* monoclinic NbTlOBr₄ (space group C2): DFT (r2SCAN) RI for light linearly polarised in the direction θ = 71° (from z), φ = 0° (from x) 2.152, refractive index nb (E ∥ b) 2.188, RI for light linearly polarised in the direction θ = 19° (from z), φ = 180° (from x) 2.496
* orthorhombic intermetallic YNbPt₂Sn₂ (space group Pmn2₁): DFT (r2SCAN) index of refraction for a-polarized light 4.258, refractive index nb (E ∥ b) 4.204, n (E ∥ c) 4.261
* tetragonal Sr₅OS₄ (space group I4): r2SCAN and r2SCAN+rVV10 ordinary refractive index 2.047, n (E ∥ c) 2.049
* hexagonal Sr₄OBr₆ (space group P6₃mc): r2SCAN and r2SCAN+rVV10 ordinary refractive index 1.817, n (E ∥ c) 1.825
* Mg2Si5N8 (space group Cc): DFT (r2SCAN) refractive index nb (E ∥ b) 1.952, RI for light linearly polarised in the direction θ = 13° (from z), φ = 0° (from x) 1.982, RI for light linearly polarised in the direction θ = 77° (from z), φ = 180° (from x) 1.992
* Zn3BeTe4 (space group I-42m): DFT (r2SCAN) ordinary refractive index 2.764, n (E ∥ c) 2.749
* RbNbB2O6 (space group Pmn21): DFT (r2SCAN) index of refraction for a-polarized light 1.777, refractive index nb (E ∥ b) 1.755, n (E ∥ c) 1.802; vs observed: RbNbB2O6 (phase not stated): refractive index = 1.802 (at 589 nm, greatest principal value)
* orthorhombic GaLaOSe₂ (space group Pca2₁): DFT (r2SCAN) index of refraction for a-polarized light 2.462, refractive index nb (E ∥ b) 2.551, n (E ∥ c) 2.517
* tetragonal YAgTe₂ (yttrium silver telluride) (space group P-42₁m): r2SCAN and r2SCAN+rVV10 ordinary refractive index 3.167, n (E ∥ c) 3.025
* rhombohedral TaCu₃TeS₃ (space group R3m): DFT (r2SCAN) ordinary refractive index 2.542, n (E ∥ c) 2.579
* SeF (space group P1): DFT (r2SCAN) RI for light linearly polarised in the direction θ = 55° (from z), φ = 92° (from x) 1.850, RI for light linearly polarised in the direction θ = 36° (from z), φ = −81° (from x) 1.868, RI for light linearly polarised in the direction θ = 86° (from z), φ = −175° (from x) 2.595
* trigonal AgAlS₂ (silver thioaluminate) (space group P3m1): DFT (r2SCAN) ordinary refractive index 2.543, n (E ∥ c) 2.737; vs observed: AgAlS2 (chalcopyrite, I-42d): refractive index = 2.3
* triclinic SnAg₂BaSeS₃ (space group P1): DFT (r2SCAN) RI for light linearly polarised in the direction θ = 88° (from z), φ = 47° (from x) 2.388, RI for light linearly polarised in the direction θ = 51° (from z), φ = −44° (from x) 2.554, RI for light linearly polarised in the direction θ = 39° (from z), φ = 139° (from x) 2.637
* tetragonal AgMg₂InTe₄ (silver magnesium indium telluride) (space group I-42m): DFT (r2SCAN) ordinary refractive index 2.595, n (E ∥ c) 2.558
* monoclinic Cs₄Sb₂O₅ (space group Cm): DFT (r2SCAN) RI for light linearly polarised in the direction θ = 67° (from z), φ = 180° (from x) 1.765, refractive index nb (E ∥ b) 1.793, RI for light linearly polarised in the direction θ = 23° (from z), φ = 0° (from x) 1.824
* orthorhombic Ga₂SnO₄ (gallium tin oxide) (space group Ama2): DFT (r2SCAN) index of refraction for a-polarized light 1.987, refractive index nb (E ∥ b) 1.938, n (E ∥ c) 2.019
* monoclinic TiSnO₄ (titanium tin oxide) (space group Cm): DFT (r2SCAN) RI for light linearly polarised in the direction θ = 46° (from z), φ = 180° (from x) 2.163, refractive index nb (E ∥ b) 2.251, RI for light linearly polarised in the direction θ = 44° (from z), φ = 0° (from x) 2.376
* CaZn2WN4 (space group Pmn21): DFT (r2SCAN) index of refraction for a-polarized light 2.410, refractive index nb (E ∥ b) 2.426, n (E ∥ c) 2.449
* tetragonal Ag₂HgI₄ (silver mercuric iodide) (space group I-4): DFT (r2SCAN) ordinary refractive index 2.290, n (E ∥ c) 2.284
* monoclinic CaGeSe₂ (space group Pm): r2SCAN and r2SCAN+rVV10 RI for light linearly polarised in the direction θ = 6° (from z), φ = 180° (from x) 2.972, RI for light linearly polarised in the direction θ = 84° (from z), φ = 0° (from x) 3.211, refractive index nb (E ∥ b) 3.629
* Ba2Sr3CaMg2Si4O16 (space group P3m1): DFT (r2SCAN) ordinary refractive index 1.762, n (E ∥ c) 1.803
* orthorhombic Ge₄TeSe₃ (space group Pmn2₁): r2SCAN and r2SCAN+rVV10 index of refraction for a-polarized light 6.159, refractive index nb (E ∥ b) 5.156, n (E ∥ c) 5.032
* tetragonal In₂GeTe₄ (space group I-4): r2SCAN and r2SCAN+rVV10 ordinary refractive index 3.287, n (E ∥ c) 3.299
* monoclinic NdKSiS₄ (space group P2₁): DFT (r2SCAN) RI for light linearly polarised in the direction θ = 3° (from z), φ = 0° (from x) 1.940, refractive index nb (E ∥ b) 2.142, RI for light linearly polarised in the direction θ = 87° (from z), φ = 180° (from x) 2.198